Computed values

GW (G0W0 from PBE) gives Ge5Si (space group #156) (at p = 0.5 GPa) (remark: doubtful: the step to a band edge, which was taken from another method's bands, may not hold here) a calculated band gap of 0.66 eV.
PBE0@PBE gives ordered WS0.5Se1.5 (space group #156) a calculated band gap of 1.89 eV.